Crystal	Space group	System	Theory	Remark	Result
hexagonal Y3IrNi2Al3 intermetallic	P-62m	on the lattice of Y3IrPd2Al3	DFT (PBEsol)	-	electronic density of states near the Fermi level (within about 0.2 eV) 0.787 states/eV per atom
monoclinic Ti2NbV2Fe intermetallic	C2/m	-4.5% biaxial strain in the (100) plane	M11-L	-	electronic density of states near the Fermi level (within about 0.2 eV) 0.843 states/eV per atom
RhAl3	Pmmn	-	DFT (r2SCAN)	-	electronic density of states near the Fermi level (within about 0.2 eV) 0.109 states/eV per atom; relative energy vs. the P63/mmc polymorph 77.35 meV per atom
orthorhombic MgIr3 intermetallic	Imm2	-2.25% biaxial strain in the (001) plane	MS-B86bl	-	electronic density of states near the Fermi level (within about 0.2 eV) 0.440 states/eV per atom; mean Fermi velocity ⟨vF⟩ 5.710 10⁵ m/s; ΔE vs. the undeformed cell 25.78 meV per atom; half-trace of the in-plane stress tensor (compression negative) -13.45 GPa
MgTaI4	R-3m	-	r2SCAN+rVV10	doubtful: a missing or small moment may come from starting with too little spin, or none	electronic density of states near the Fermi level (within about 0.2 eV) 0.368 states/eV per atom
cubic RhAgCu4 intermetallic	F-43m	-	vdW-DF-cx	-	electronic density of states near the Fermi level (within about 0.2 eV) 0.441 states/eV per atom
tetragonal hafnium telluride (Hf3Te2)	I4/mmm	+3% uniaxial strain along [100]	DFT (LDA)	-	electronic density of states near the Fermi level (within about 0.2 eV) 0.503 states/eV per atom; ΔE vs. the undeformed cell 6.002 meV per atom; uniaxial normal stress (compression negative) 3.016 GPa
monoclinic Ga2Zn intermetallic	C2/m	-	DFT (r2SCAN)	-	electronic density of states near the Fermi level (within about 0.2 eV) 0.333 states/eV per atom; free-carrier plasma energy averaged over all directions 11.43 eV; direction-averaged resistivity scaling figure of merit (ρ0λ) 6.191 10⁻¹⁶ Ω m²
trigonal strontium yttrium sulfide (Sr2YS3)	P-3m1	-	TPSS	-	electronic density of states near the Fermi level (within about 0.2 eV) 0.242 states/eV per atom
cubic ordered Mg0.5Zn0.5Y	Fm-3m	-	hybrid DFT (HSE06)	-	electronic density of states near the Fermi level (within about 0.2 eV) 0.814 states/eV per atom; mean Fermi velocity ⟨vF⟩ 3.431 10⁵ m/s; G_VRH 26.94 GPa; E_VRH 68.58 GPa; elastic stiffness c11 66.14 GPa; elastic stiffness c12 42.32 GPa
InB3Sb4	R3m	at 10 GPa	HSE12	-	electronic density of states near the Fermi level (within about 0.2 eV) 0.195 states/eV per atom
TiAs	P-6m2	-3% biaxial strain in the (0001) plane	DFT (r2SCAN)	-	electronic density of states near the Fermi level (within about 0.2 eV) 0.313 states/eV per atom; mean Fermi velocity ⟨vF⟩ 3.949 10⁵ m/s; spin polarisation near the Fermi level 8.46 %; maximum local spin moment 0.657 μB; ΔE vs. the undeformed cell 19.19 meV per atom; half-trace of the in-plane stress tensor (compression negative) -6.103 GPa
tetragonal calcium silver zinc silicide (CaAgZnSi2)	I-4m2	+3% biaxial strain in the (001) plane	DFT (LDA)	-	electronic density of states near the Fermi level (within about 0.2 eV) 0.226 states/eV per atom; half-trace of the in-plane stress tensor (compression negative) 4.278 GPa
BaRh3B2	P6/mmm	-1% biaxial strain in the (0001) plane	optB88-vdW	-	electronic density of states near the Fermi level (within about 0.2 eV) 0.373 states/eV per atom; ΔE vs. the undeformed cell 3.456 meV per atom; half-trace of the in-plane stress tensor (compression negative) -3.788 GPa
MoZn3	P4/mmm	-	DFT (r2SCAN)	-	electronic density of states near the Fermi level (within about 0.2 eV) 0.443 states/eV per atom; mean Fermi velocity ⟨vF⟩ 5.235 10⁵ m/s; free-carrier plasma energy averaged over all directions 6.004 eV; Drude ħω_p (ab-plane component) 6.343 eV; c-axis Drude plasma frequency 5.259 eV; direction-averaged resistivity scaling figure of merit (ρ0λ) 9.240 10⁻¹⁶ Ω m²
tetragonal scandium zirconium nitride (ScZrN2)	P4/mmm	-1.5% uniaxial strain along [110]	DFT (r2SCAN)	-	electronic density of states near the Fermi level (within about 0.2 eV) 0.212 states/eV per atom; mean Fermi velocity ⟨vF⟩ 9.033 10⁵ m/s; ΔE vs. the undeformed cell 4.070 meV per atom; uniaxial normal stress (compression negative) -7.571 GPa
cubic HfTaAl4 intermetallic	F-43m	-	DFT (r2SCAN)	-	electronic density of states near the Fermi level (within about 0.2 eV) 0.427 states/eV per atom; free-carrier plasma energy averaged over all directions 4.312 eV; direction-averaged resistivity scaling figure of merit (ρ0λ) 16.04 10⁻¹⁶ Ω m²
fcc Zn	-	-	DFT (PBEsol)	-	electronic density of states near the Fermi level (within about 0.2 eV) 0.301 states/eV per atom; mean Fermi velocity ⟨vF⟩ 14.49 10⁵ m/s
trigonal NbReSSe3	P3m1	-	DFT (PBEsol)	-	electronic density of states near the Fermi level (within about 0.2 eV) 0.722 states/eV per atom; spin polarisation near the Fermi level 6.08 %; maximum local spin moment 0.215 μB
tetragonal Ta5Ni2 intermetallic	I4/mmm	-	DFT (PBEsol)	-	electronic density of states near the Fermi level (within about 0.2 eV) 0.916 states/eV per atom; G_VRH 70.85 GPa; E_VRH 191.6 GPa; elastic stiffness c11 284.8 GPa; elastic stiffness c12 189.4 GPa; elastic stiffness c13 175.4 GPa
orthorhombic CSi6Sn3	Imm2	at 1 GPa	DFT (LDA)	-	electronic density of states near the Fermi level (within about 0.2 eV) 0.129 states/eV per atom
cubic chromium manganese cobalt silicide (CrMnCoSi)	F-43m	-	r2SCAN-L	doubtful	electronic density of states near the Fermi level (within about 0.2 eV) 0.285 states/eV per atom; mean Fermi velocity ⟨vF⟩ 1.489 10⁵ m/s; spin polarisation near the Fermi level 97.08 %; maximum local spin moment 2.855 μB
NiCu2Al3	P-3m1	-	DFT (r2SCAN)	-	electronic density of states near the Fermi level (within about 0.2 eV) 0.182 states/eV per atom; free-carrier plasma energy averaged over all directions 6.660 eV; Drude ħω_p (ab-plane component) 6.781 eV; c-axis Drude plasma frequency 6.411 eV; direction-averaged resistivity scaling figure of merit (ρ0λ) 12.30 10⁻¹⁶ Ω m²; in-plane ρ0 × λ (⊥ c) 12.00 10⁻¹⁶ Ω m²
Nb3Mo2Ru	P4/mmm	-	TPSS	-	electronic density of states near the Fermi level (within about 0.2 eV) 0.734 states/eV per atom
trigonal ordered Zr0.5Ti1.5NS	P3m1	-	revTPSS	-	electronic density of states near the Fermi level (within about 0.2 eV) 0.427 states/eV per atom
monoclinic ordered CaHf0.5Zr0.5Sb0.5P1.5	Pm	at 1 GPa	DFT (PBEsol)	-	electronic density of states near the Fermi level (within about 0.2 eV) 0.198 states/eV per atom
orthorhombic Ge2NbSi2Ti	F222	-	r2SCAN+SOC	-	electronic density of states near the Fermi level (within about 0.2 eV) 0.268 states/eV per atom
hexagonal ReRh3 intermetallic	P63/mmc	-	DFT (r2SCAN)	-	electronic density of states near the Fermi level (within about 0.2 eV) 1.079 states/eV per atom
hexagonal MoCu3 intermetallic	P63/mmc	on the lattice of MoIr3	AM05	doubtful: the average over energy may be far from the value at the Fermi level itself, and can even change the other way	electronic density of states near the Fermi level (within about 0.2 eV) 0.962 states/eV per atom
tetragonal ordered Hf0.5Ti0.5Ag	P4mm	-	TPSS	-	electronic density of states near the Fermi level (within about 0.2 eV) 0.577 states/eV per atom; mean Fermi velocity ⟨vF⟩ 4.192 10⁵ m/s
orthorhombic zirconium nitride (Zr4N3)	Cmmm	-	hybrid DFT (HSE06)	-	electronic density of states near the Fermi level (within about 0.2 eV) 0.316 states/eV per atom
tetragonal indium arsenide (InAs)	I4/m	-	DFT (PBEsol)	doubtful	electronic density of states near the Fermi level (within about 0.2 eV) 0.444 states/eV per atom